With DFT (PBEsol), we obtain for As incorporated on the Se sublattice (As$_{Se}$) (site 5 of 5) in Mg$_{3}$Cd$_{3}$Se$_{5}$Te (P3m1) (1 in 20) (remark: doubtful: the moment doesn't fit the electron count, so bands are partly filled on this k-mesh) a cell spin magnetic moment of 0.556 μB and a highest spin moment of any atom of 0.208 μB.

With HSE06 hybrid DFT, we obtain for a neutral native As interstitial (As$_{i}$) in Al$_{5}$As$_{3}$Se$_{3}$ (Pm) (33-atom cell) a calculated highest occupied to lowest unoccupied eigenvalue gap of 0.769 eV, a cell spin magnetic moment of 1 μB and a highest spin moment of any atom of 0.295 μB.

With r2SCAN meta-GGA, we obtain for RbCaVI4Cl2 (C2) a highest spin moment of any atom of 1.947 μB and an enthalpy of mixing ΔH$_{mix}$ from the P312 end members RbCaVCl$_{6}$ and RbCaVI$_{6}$ of -24.71 meV/atom.

With DFT (PBEsol), we obtain for Mg$_{2}$YAg (F-43m) (remark: without LO-TO splitting) a top zone-centre optical mode of 249 cm-1.

With M11-L, we obtain for a neutral Ge vacancy (next to 3 Ni and 6 Ti) in TiNiGe (P31m) (27-atom cell) a mean density of states in a window of roughly ±0.4 eV centred on E$_{F}$ of 0.775 states/eV per atom.

Calculations on ScFeGe (I4/mmm) with DFT (PBEsol) yield an a of 3.877 Å, a lattice parameter c of 12.49 Å, a crystallographic density D$_{x}$ of 6.138 g/cm^3, an avg. NN distance r$_{NN}$ of 2.506 Å and a minimum interatomic distance of 2.426 Å.

Calculations on YScFe$_{2}$CGe$_{2}$ (Cm) with DFT (PBEsol) (remark: without LO-TO splitting) yield a top zone-centre optical mode of 923 cm-1.

Calculations on the (100) face of ordered In$_{0.2}$Ga$_{0.4}$Al$_{0.4}$P (I-4m2) (7.8 Å film) with HSE06 hybrid DFT yield a valence band maximum below the vacuum level of 5.8 eV.

With PET-OMat-S (machine-learned potential), we obtain for Al incorporated on the In sublattice (Al$_{In}$) in Mg$_{2}$Rh$_{3}$In (P4/mmm) (1 in 4) an energy of substitution of -1.1 eV.

Calculations on Ta$_{2}$NbRu$_{2}$Cu (P4mm) with r2SCAN meta-GGA yield a mean density of states in a window of roughly ±0.2 eV centred on E$_{F}$ of 0.636 states/eV per atom.

Calculations on the (10-10) face of Cs$_{3}$ClBr$_{2}$ (P-3m1) (4.3 Å film) with r2SCAN meta-GGA yield a valence band maximum below the vacuum level of 5.2 eV.

Calculations on Se incorporated on the P sublattice (Se$_{P}$) (next to 2 Al and 2 In) in InAl$_{2}$P$_{2}$Sb (Cm) (25% Se) with r2SCAN meta-GGA yield an a of 13.51 Å, a lattice parameter b of 4.212 Å, a lattice parameter c of 5.918 Å, a mean dopant-site bond length (CN = 4) of 2.637 Å and a relative change in volume per atom of 3.055 %.

Calculations on a thin (010)-oriented layer of HfZr$_{3}$Nb (about 14 Å thick (on the ordered crystal's own axes), with Ta for the outermost Zr) with MS-B86bl yield a mean density of states in a window of roughly ±0.2 eV centred on E$_{F}$ of 1.257 states/eV per atom.

Calculations on the (10-10) face of HfZr$_{2}$Ru$_{3}$ (P-3m1) (7.9 Å film) with r2SCAN meta-GGA yield an avg. NN distance r$_{NN}$ of 2.651 Å, a z$_{max}$ − z$_{min}$ of the slab's atomic positions of 6.436 Å and a minimum interatomic distance of 2.595 Å.

With PET-OMat-S (machine-learned potential), we obtain for Ag substituting for Pt (site 3 of 3) in TiVPt3Si5 (P3m1) (1 in 9) an energy of substitution of 2.6 eV.

Calculations on a neutral vacancy on the Sr sublattice (V$_{Sr}$) in double perovskite Sr$_{2}$CoNbO$_{6}$ (Fm-3m) (40-atom cell) with r²SCAN+rVV10 (remark: doubtful) yield a cell spin magnetic moment of 18 μB.